| Crystal | Symmetry | Functional | Result |
|---|---|---|---|
| monoclinic Pb3BiAuS5 | Cm | r2SCAN with spin-orbit coupling | r2SCAN spin splitting at the conduction band minimum 242 meV; Rashba contribution to the spin texture at the conduction band edge (r2SCAN) 51 %; r²SCAN single-axis weight of the spin polarisation at the bottom of the conduction band 100 %; overall proportion of CBM spin polarization along one axis from r2SCAN 92 %; valence-band-edge valley splitting calculated with r²SCAN 0.000 meV |
| NaMo3Tc3Te3Se5 | R3 | r2SCAN with spin-orbit coupling | r2SCAN spin splitting at the conduction band minimum 50 meV; valence-band-edge valley splitting calculated with r²SCAN 0.000 meV |